- hexagonal BaCo2In6Ga3 (P6/mmm): GGA-PBEsol net magnetization 0.00 μB per atom
- SnO2 (C2/m): LDA calculated Eg (direct) 1.67 eV; vs lab value: SnO2 (rutile, P42/mnm): band gap 3.5 eV
- rhombohedral Li2HfS3 (R-3), gap: G0W0: G₀W₀@r²SCAN calculated smallest direct gap from G₀W₀, neglecting the electron–hole interaction 3.44 eV
- Ba2SnPoO6 (Fm-3m): HSE06 atomic volume 15.5 Å3/atom
- monoclinic NaSbSe2 (Cc): HSE06 calculated bandgap energy 1.19 eV; vs lab value: NaSbSe2 (Fm-3m): band gap 1.3 eV (298 K, approximate)
- orthorhombic CsLaCdTe3 (Cmcm): r²SCAN+rVV10 static dielectric constant ε0 10.8
- cubic Tl3SbSe3 (P2_13): HSE06 calculated bandgap energy 1.50 eV
- cubic Ni2ZnSi (Fm-3m): r²SCAN crystal density 7.87 g/cm3, decomposition energy ΔEd (compound minus competing phases) 59 meV per atom, cohesive energy per atom 4.23 eV per atom, electronic DOS g(EF) 0.40 per eV per atom
- orthorhombic NOF3 (Pnma): HSE06 calculated Eg (direct) 7.65 eV
- RbCdSb (P4/nmm): r²SCAN+rVV10 crystal density 5.27 g/cm3, decomposition energy ΔEd (compound minus competing phases) -102 meV per atom, cohesive energy per atom 2.16 eV per atom
- orthorhombic BaIrIn2Pb2 (Pmma): r²SCAN width of the photon-energy range with indefinite permittivity 0.00 eV, CIELAB chroma 3, L* colour parameter 80, a* -1, b* value 3, smallest principal value of ħω_p 2.17 eV
- ZnCl2 (Pna21): DD-r²SCANH with spin-orbit coupling calculated bandgap energy 7.33 eV
- ZrOs (Pm-3m): r²SCAN 300 K resistivity of 8-nm-wide square nanowires calculated with the r²SCAN functional 24.8 uOhm cm
- orthorhombic Cs2CaGeI6 (Amm2): HSE06 with spin-orbit coupling HSE06 band-gap energy (SOC included) 1.91 eV, HSE06 spin splitting at the valence band maximum 4 meV, HSE06 Rashba coefficient αR at the VBM 0.28 eV Å, HSE06 share of the spin texture along one axis near the VBM 100 %, overall proportion of VBM spin polarization along one axis from HSE06 100 %, CB-edge spin splitting Δc from HSE06 10 meV
- cubic Na4Si3B3O12Cl (P-43n): r²SCAN+rVV10 bulk modulus (K) 99 GPa, shear modulus of elasticity 47 GPa, tensile modulus 121 GPa
- rhombohedral PbSb2Te4 (R-3m): optB86b-vdW net magnetization 0.00 μB per atom